First-principles data

| compound | space group | case | theory | remark | average electron effective mass [m0] |
|---|---|---|---|---|---|
| Ba3Sn2 | P4_32_12, tetragonal | uniaxial strain ε = -1% along [001] | LDA | doubtful: the k-points may have missed a band edge, or a crossing of bands | 1.03 |
| PtSe2 | - | nanosheet, uniaxially strained in-plane by +1.2%, normal to a shortest lattice vector | GFN1-xTB (tight binding) | doubtful | 0.46 |
| GeSi2O6 | C2, monoclinic | +2.4% (001) biaxial strain | GGA-PBEsol | - | 0.54 |
| SnGe2O6 | C222 | - | GGA-PBE | - | 0.38 |